Calculated properties

reaction MoH2Cp2* + O* → MoH2(Cp)* + cyclo[CH(O)CHCHCHCH]* on Mo(110) precovered with 11.4 O per nm², 1.75 nm² cell by rev-vdW-DF2 (remark: this method missed its lab check on clean surfaces' barriers; an adsorbate's ring lies on the surface, and has nearly left its metal; the layer rearranges into a lower form than its reference; the layer has a lower arrangement that the search missed; the barrier may be far too high, as the path may not begin at the reactant's lowest pose; the barrier may be too low, as DFT didn't follow the whole path; DFT didn't follow the whole path) -> transition-state energy relative to the separately adsorbed reactants 2.12 eV